DFT results

The reaction Cl* + H* → HCl(g) (recombinative desorption) with one atom from each of two neighbouring top atoms that aren't dimerised (GeH-Cl and GeH-H) on otherwise H-covered Ge(001)-2×1, strained by −3.0% in its plane (2.41 nm² cell) was studied in r2SCAN+rVV10 (remark: not checked against measurements), where its ΔE$_{rxn}$ (separated products) equals 0.51 eV, its reaction energy with products still adsorbed equals 0.36 eV and its E$_{des}$ of the gaseous product equals 0.16 eV.
Within HSE06-D3(BJ)//r2SCAN+rVV10, the reaction O-H* + O-SiH2(NEt2)* → (O)2SiH2* + HNEt2 (later ligand exchange; following O-H* + SiH2(NEt2)2 → O-SiH2(NEt2)* + HNEt2; the grafted Si is bonded to one O of the surface) on amorphous SiO$_{2}$ with 4.1×10¹⁴ OH/cm² (1.45 nm² cell) (remark: not checked against measurements; may be largely strain; one patch of a glass that a learned potential made) is found to have a ΔE$_{rxn}$ (separated products) of 0.33 eV, a reaction energy with products still adsorbed of -0.25 eV and an E$_{des}$ of the gaseous product of 0.58 eV.
Within rev-vdW-DF2, the conversion of adsorbed CH$_{3}$C(O)O and adsorbed oxygen into adsorbed CH$_{2}$C(O)O and adsorbed OH on Ru(0001) (remark: not checked against measurements) is found to have a Δ$_{r}$E for separately adsorbed species of 0.76 eV.
Within rev-vdW-DF2, ring opening of adsorbed cyclo[CCCH$_{2}$CHCCCH$_{2}$CH] to CCH$_{2}$CHCCCH$_{2}$CHC* on Ir(111) (remark: not checked against measurements) is found to have a Δ$_{r}$E for separately adsorbed species of -0.59 eV.
the reaction CHNH2* → NH2* + CH* on Al-terminated Al3Ta(110) was studied in optB88-vdW//rev-vdW-DF2 (remark: not checked against measurements), where its Δ$_{r}$E for separately adsorbed species equals -1.17 eV.
Within optB88-vdW//rev-vdW-DF2, the dissociation of adsorbed MoO$_{2}$Br$_{2}$ into adsorbed MoOBr$_{2}$ and O on Mo(110) (remark: this method puts whole depositions too far uphill) is found to have a Δ$_{r}$E for separately adsorbed species of -0.09 eV.
The etch step (*Si)2SiCl2 + Cl(g) → (*Si)SiCl3 + *Si• (Cl• breaking the Si-Si back bond; once the site has reacted with 1 HCl) on Si(100)-(2×1):H with one H on each dimer atom (1.18 nm² cell) was studied in HSE06-D3(BJ)//r2SCAN+rVV10 with a ωB97M-V cluster correction (remark: not checked against measurements; the path was followed in a higher electronic state; without the halogen atom's spin-orbit coupling), where its energy of reaction, separated reactants to product equals -1.89 eV.
the dissociation of adsorbed CH$_{3}$CH$_{2}$O into adsorbed CH$_{3}$CHO and H on Cu(111) was studied in rev-vdW-DF2 (remark: not checked against measurements), where its Δ$_{r}$E for separately adsorbed species equals 0.69 eV.
Within r2SCAN+rVV10//rev-vdW-DF2, the elementary step Ti(CH$_{3}$)Cl$_{3}$* + AlH$_{2}$* → Ti(CH$_{3}$)Cl$_{2}$* + AlH$_{2}$Cl* on the Al-terminated (110) surface of γ-TiAl (remark: this method puts whole depositions too far uphill; a bond is so stretched that an adsorbate may be little more than its pieces; the energy of spin polarization is rev-vdW-DF2's; the slab's lower magnetic state isn't used) is found to have a Δ$_{r}$E for separately adsorbed species of 0.03 eV.
Within optB88-vdW//rev-vdW-DF2, the loss of one O atom from adsorbed OSiO to the Al/Rh-terminated RhAl(110) surface, leaving SiO* and O* (remark: not checked against measurements) is found to have a Δ$_{r}$E for separately adsorbed species of 0.46 eV.
Within RPBE//r2SCAN+rVV10, the etch step *ReF5 + *F → ReF6(g) (the Re is an adatom, and takes F from the terrace) on Re(0001) with a terrace F density of 3.8 per nm² (1.05 nm² cell) (remark: not checked against measurements; the open-shell product is less sure) is found to have a reaction energy including product desorption of 1.10 eV.
The reaction HfCp(OMe)3 → Hf(C5H5)(OMe)2* + OMe* (HfCp(OMe)3 = (cyclopentadienyl)trimethoxohafnium) on amorphous Al$_{2}$O$_{3}$ with 7.2 OH per 100 Å² of surface (1.11 nm² cell) was studied in optB88-vdW//r2SCAN+rVV10 (remark: not checked against measurements; one patch of a glass that a learned potential made; the slab has a lower form), where its E(adsorbed products) − E(separated reactants) equals -1.63 eV.
the reaction CCCHCC* → CCCCC* + H* on Al/Co-terminated CoAl(110) was studied in optB88-vdW//rev-vdW-DF2 (remark: not checked against measurements), where its Δ$_{r}$E for separately adsorbed species equals 0.66 eV.
Within r2SCAN+rVV10, the reaction triazole → C2H3N3* (with its ring open; triazole = 1,2,4-triazole) on bare TiN(100) (1.16 nm² cell) (remark: not checked against measurements) is found to have an E(adsorbed products) − E(separated reactants) of -2.09 eV.
Within r2SCAN on r2SCAN+rVV10 geometries, the reaction Si-OH + H2O → Si-OH + H2O of one molecule with one Si-OH bond in SiO$_{2}$ glass with six Si atoms per OH group (represented by Si$_{36}$O$_{75}$H$_{6}$) (lowest found in a search over such bonds) (remark: the same calculation in r2SCAN+rVV10 missed its lab check on reaction energies; the glass is a bond-switching model; an exchange, so it measures only a rearrangement of the glass) is found to have an E(reacted glass) + E(gas-phase by-product) − E(pristine glass) − E(gas-phase reactant) of -0.06 eV.
Within rev-vdW-DF2 on r2SCAN+rVV10 geometries, the reaction Si-O + HF → Si-F + H-O of one molecule with one Si-O bond in amorphous Zn2SiO4 (at one 1.64 Å bond picked for a low transition state, with the attacked Si bonded to 4 O, and the leaving O to 1 Si and 2 Zn at angles of 108° and 125° to the bond) (remark: the same calculation in r2SCAN+rVV10 missed its lab check on reaction energies; a learned potential made the glass; other bonds change too; the search is unsure in glasses with a metal; includes a lasting rearrangement of the glass) is found to have a Δ$_{r}$E relative to the infinitely separated molecule and glass, negative if exoergic of -0.31 eV.